DFT results

a free-standing (011) film of 8 cation layers cut from polar orthorhombic (Pca21) HfO2, polar axis c, with 1 H2O taken up on each face per 37 Å² cell; r²SCAN+rVV10 (remark: not checked against measurements); change from the bulk in the spacing between cation layers 1 and 2 (counted from the polarization's positive face): -18.7 %; change from the bulk in the spacing between cation layers 2 and 3 (counted from the polarization's positive face): 10.9 %; change from the bulk in the spacing between cation layers 3 and 4 (counted from the polarization's positive face): -3.2 %; change from the bulk in the spacing between cation layers 4 and 5 (counted from the polarization's positive face): 5.0 %; change from the bulk in the spacing between cation layers 5 and 6 (counted from the polarization's positive face): -4.1 %; change from the bulk in the spacing between cation layers 6 and 7 (counted from the polarization's positive face): 7.0 %
Hf substituting for one Ti atom at a depth of 4.7 Å in Si-terminated C54 TiSi2(111), unit cell with a < b < c; BEEF-vdW on rescaled rev-vdW-DF2 geometries (remark: the same calculation in rev-vdW-DF2 missed its lab check on pure metals; the clean surface is partly reconstructed); substitution energy (Hf taken from solid Hf, Ti returned to solid Ti): 0.39 eV
OH-terminated α-Al2O3(0001) with 5.1 terminal OH nm⁻² and 5.1 bridging OH nm⁻², band of the O-H stretch of OH bonded to Al (7 modes per cell), slab model with a cell area of 1.4 nm²; rev-vdW-DF2 (remark: not checked against measurements); infrared intensity (per cell, field normal to the surface): 170 km/mol
Mo((CH3)3CN)2 adsorbed on Mo(111); rev-vdW-DF2; shortest bond from adsorbate Mo to surface Mo: 2.49 Å; shortest bond from adsorbate C to surface Mo: 2.67 Å; shortest bond from adsorbate N to surface Mo: 2.09 Å; longest C-C bond length within the adsorbate: 1.54 Å; Mo-N bond length within the adsorbate: 2.04 Å; C-N bond length within the adsorbate: 1.49 Å
solid Mo(C6H9N2O)2O2 (C6H9N2O has SMILES CC(C)([O-])n1cccn1), molecular crystal, space group Cc, 2 formula units per primitive cell; rev-vdW-DF2; mean Mo-O bond length: 1.845 Å; mean Mo-N bond length: 2.331 Å; shortest intermolecular O-H contact: 2.18 Å; shortest intermolecular C-H contact: 2.65 Å; shortest intermolecular O-C contact: 3.06 Å; shortest intermolecular Mo-C contact: 4.10 Å
Si-Si scission by H2F3⁻(aq) (Si model cluster: SiH2(SiH3)-SiH3), plus 3 explicit H2O, etchant conc. 1 M, proceeding associatively; PBE0-D3(BJ)/SMD//B3LYP-D4 (remark: this method missed its lab check; the change with temperature is unreliable); log10 of the Eyring rate per bond in s⁻¹ (80 °C, 1 mol/L of etchant): -4.4
Si (silicon), substitutional Te dopant (TeSi); HSE06 (remark: a further charge may be stable); highest stable charge: 2 e; lowest stable charge: 0.00 e
amorphous In-Ga mixed oxide with a molar In-to-Ga ratio of 2:1, O atom (neighbours Ga at 1.89 Å (which has 4 O), Ga at 1.89 Å (4 O), In at 2.27 Å (5 O), In at 2.47 Å (6 O)), undefected host, quenched structure no. 1; HSE06 ΔSCF on r²SCAN geometries (remark: not checked against measurements; a learned potential made the glass); core-level O 1s binding-energy shift (relative to its element's mean in the defect-free film): 1.05 eV
the gas-phase reaction Al(C2H5)F2 → Al(CH2)F2 + CH3; ωB97M(2)//PBE0-D3(BJ) (remark: not checked against measurements); reaction enthalpy at 298 K: 353.7 kJ/mol
gas-phase reaction BCl3 + HF → BFCl2 + HCl; PBE0-D3(BJ); reaction enthalpy at 298 K: -54.4 kJ/mol; reaction entropy at 298 K and 1 bar: 11 J/(mol K)
solid W(C20H30Si)H2 (C20H30Si has SMILES Cc1c(C)c(C)[c-]([Si](C)(C)[c-]2c(C)c(C)c(C)c2C)c1C), P-1 molecular crystal with 4 formula units in the primitive unit cell; rev-vdW-DF2; density: 1.732 g/cm³
(CH3)3CN on W(110), periodic surface cell of 1.78 square nanometres; r²SCAN+rVV10//rev-vdW-DF2 (remark: not checked against measurements; the surface itself rearranges; a forced packing, past saturation); mean formation energy per adsorbate (4.5 per nm², against CH4(g), NH3(g) and H2(g)): 1.96 eV; mean formation energy per adsorbate (5.1 per nm², against CH4(g), NH3(g) and H2(g)): 2.63 eV
EI fragmentation of gaseous Co(OH) to Co⁺ (Co(OH) + e⁻ → Co⁺ + OH + 2e⁻); CCSD(T)//ωB97X-D3(BJ) (remark: not checked against measurements); thermochemical threshold energy at 0 K: 11.17 eV
melt-quenched amorphous InGaZnO4 (quench rate 270 K/ps), O atom (neighbours Zn at 1.87 Å (which has 4 O), Zn at 1.93 Å (4 O), In at 2.09 Å (6 O); 2.57 Å from the defect) at interstitial H (charge 0; as H on metal; nearest metals Zn at 1.7 Å, Zn at 1.9 Å, In at 2.7 Å, Ga at 2.9 Å and Ga at 3.1 Å); r²SCAN (remark: a learned potential made the glass; the structure isn't a minimum in HSE06; this form is never the stable one in HSE06); isotropic ¹⁷O hyperfine coupling: -18.4 MHz; principal ¹⁷O hyperfine value (smallest in size): 0.4 MHz; principal ¹⁷O hyperfine value (middle in size): 0.7 MHz; principal ¹⁷O hyperfine value (largest in size): -56.2 MHz
HCl adsorbed on amorphous Si3N4 with 4.3 F and 4.3 NH per nm², non-dissociative adsorption, θ = 0.86 nm⁻²; ωB97M-V//r²SCAN+rVV10 (remark: not checked against measurements; one small patch, and a learned potential made the glass; the surface is metastable, as it has a lower form); adsorption energy (negative if bound): -0.37 eV
gaseous NEt2⁻, singlet, anion of: diethylaminyl radical; ωB97X-D3(BJ); zero-point energy: 3.601 eV
Ru2Al3 (space group I4/mmm), Ru vacancy (VRu); r²SCAN + defect scattering theory (remark: not checked against measurements); residual resistivity in the dilute limit (averaged over directions): 25.9 μΩ cm per at.%; residual resistivity in the dilute limit (along a): 19.1 μΩ cm per at.%; residual resistivity in the dilute limit (along c): 39.5 μΩ cm per at.%
one F atom replacing one O atom in amorphous In-Ga oxide (In:Ga atomic ratio 1:1), for EF at the conduction band minimum and ½F2 and ½O2 reservoirs, at the oxygen site formerly bound to gallium at 1.84 and 1.86 Å and indium at 2.08 Å; r²SCAN (remark: a learned potential made the glass; not checked against measurements; one site in one model; includes a lasting rearrangement of the glass); formation energy (charge -1): 1.88 eV
zinc- and tin-codoped wurtzite GaN, with 16.7% and 16.7% of cation sites occupied, respectively, zero pressure, one Ga32Zn8Sn8N48 SQS; r²SCAN+rVV10; mean Born effective charge of Ga (perpendicular to c): 2.68 e; mean Born effective charge of Ga (along c): 2.80 e; mean Born effective charge of Zn (perpendicular to c): 1.96 e; mean Born effective charge of Zn (along c): 2.08 e; mean Born effective charge of Sn (perpendicular to c): 3.28 e; mean Born effective charge of Sn (along c): 3.53 e
beta-silicon carbide, complex of a C vacancy and a Si vacancy (VC–VSi), most stable geometry for each charge state; HSE06 (remark: not checked against measurements); lowest principal value of the elastic dipole (positive if it expands the crystal) (charge -1, Fermi level at the valence band top): -7.4 eV; middle principal value of the elastic dipole (positive if it expands the crystal) (charge -1, Fermi level at the valence band top): 0.5 eV; highest principal value of the elastic dipole (positive if it expands the crystal) (charge -1, Fermi level at the valence band top): 1.6 eV
non-crystalline Ta2O5 with 4.7 surface OH groups per square nanometer, tricarbonyl(cycloheptatriene)molybdenum adsorbed, 1.27 nm² periodic slab model; HSE06-D3(BJ)//r²SCAN+rVV10 (remark: not checked against measurements; one patch of a glass that a learned potential made; the slab has a lower form); molecular adsorption energy (negative if bound): -1.62 eV
monoclinic ZrO2, space group P21/c, doped with antimony (6.25% of cation sites) and containing 1.56% compensating oxygen vacancies, zero pressure, one Zr30Sb2O63 SQS; PBEsol (remark: not checked against measurements); energy relative to the polar Pca21 phase: -37.8 meV per formula unit
LaSi2 (lanthanum disilicide) (space group I41/amd), 0.2 at.% Si-rich; r²SCAN + transition-state theory with r²SCAN vibrations (remark: this method missed its lab check on diffusion in compounds; leaves out a mechanism that could be faster; a lower path may exist); Arrhenius activation energy at 300 °C of the net-transport (not tracer) diffusivity of La (along c): 2.97 eV; log10 of the net-transport (not tracer) diffusivity of La in cm²/s at 100 °C (along c): -41.7; log10 of the net-transport (not tracer) diffusivity of La in cm²/s at 300 °C (along c): -27.6; log10 of the net-transport (not tracer) diffusivity of La in cm²/s at 400 °C (along c): -23.8; prefactor of the net-transport (not tracer) diffusivity of La (along c): 0.03 cm²/s; activation volume of the net-transport (not tracer) diffusivity of La (along c): 1.51 atomic volumes
H_i in a-In-Ga-O (In:Ga = 1:5), structure 3, 180 atoms per cell, EF = EC, μ = ½E(H2); r²SCAN (remark: a learned potential made the glass; the activation energy is too high, to judge by measurements); lowest formation energy plus long-range migration barrier (charge +1): 0.41 eV
the gas-phase dissociative electron attachment e⁻ + CF3CF2CHF2 → CHF2CF2 + CF3⁻, parent molecule: 1,1,1,2,2,3,3-heptafluoropropane; ωB97M-V//ωB97X-D3(BJ) (remark: not checked against measurements); thermochemical threshold energy at 0 K: 2.22 eV
amorphous phase of In-Ga-Zn-O with 1:3:2 cation stoichiometry, Ga atom (neighbours O at 1.89, 1.97, 1.97 and 2.06 Å; H at 1.64 Å; nearest metal Ga at 3.02 Å; 1.64 Å from the defect) at interstitial H (charge -1; as H on metal; nearest metals Ga at 1.6 Å, Zn at 1.8 Å, Ga at 3.0 Å, Ga at 3.3 Å and Zn at 3.4 Å); LAK ΔSCF on r²SCAN geometries (remark: not checked against measurements; a learned potential made the glass; usually not the lowest form at this charge; without the cell's charged background, about 0.2 eV higher per unit of positive charge); core-level Ga 2p binding-energy shift (relative to its element's mean in the defect-free film): -0.22 eV
alpha-quartz SiO2 (space group P3221), interstitial Si, net spin 0 μB at charge +4 and 1 μB at charge +3, in a metastable form at charge +3; r²SCAN (remark: one charge is never the lowest (negative U); an unsure charge correction; the carrier changes its orbital on the way; one vibration describes it poorly; from an extrapolated curve; such barriers missed their lab check, and real ones can be far lower); Marcus capture barrier (electron capture at charge +4): 0.13 eV; Marcus capture barrier (hole capture at charge +3): 0.08 eV
amorphous form of Ga2O3, O atom (bonded to 3 Ga at 1.85 to 1.86 Å), undefected host, quenched structure no. 4; r²SCAN with semicore states (remark: such values missed their lab check; a learned potential made the glass); quadrupole coupling C_Q of ¹⁷O: 5.88 MHz
reaction Al(acac)(CH3)2* → Al(acac)(CH3)* + CH3* on Rh(111), acac: acetylacetonate; harmonic transition-state theory on r²SCAN+rVV10//rev-vdW-DF2 (remark: the same calculation in rev-vdW-DF2 missed its lab check on barriers; a bond is so stretched that an adsorbate may be little more than its pieces; the slab's lower magnetic state isn't used); log10 of the forward rate constant in s⁻¹ (200 °C): 12.8; log10 of the forward rate constant in s⁻¹ (300 °C): 12.8; log10 of the forward rate constant in s⁻¹ (400 °C): 12.8
layer of adsorbed acetylacetonate ligands on the Al/Sc-terminated Al3Sc(111) surface, 2.03 nm² cell, acac: acetylacetonate; RPBE//rev-vdW-DF2 (remark: not checked against measurements; the surface itself rearranges; at best metastable in rev-vdW-DF2; may be far too high, as forms that rebuild the surface were set aside); mean formation energy per adsorbate (4.4 per nm², against CH4(g), H2O(g) and H2(g)): 7.01 eV
amorphous SiOCN with 11% H (modelled as Si40O40N18C10H14), reaction Si-C + NH3 → Si-NH2 + H-C of one molecule with one Si-C bond, at one 1.86 Å bond picked as typical, with the attacked Si bonded to 2 O, 1 N and 1 C, and the leaving C to 2 H and 2 Si at angles of 109°, 110° and 112° to the bond; r²SCAN+rVV10 (remark: this method missed its lab check on reaction energies; the glass is a bond-switching model); reaction energy (from the free gas and the empty glass, negative if favourable): 0.42 eV
monoclinic Hf0.5Zr0.5O2, space group P21/c, doped with lead (9.38% of cation sites) and containing 4.69% compensating oxygen vacancies, zero pressure, one Zr15Hf14Pb3O61 SQS; LDA (remark: not checked against measurements); shortest edge of the pseudocubic cell: 5.119 Å; middle edge of the pseudocubic cell: 5.131 Å; longest edge of the pseudocubic cell: 5.264 Å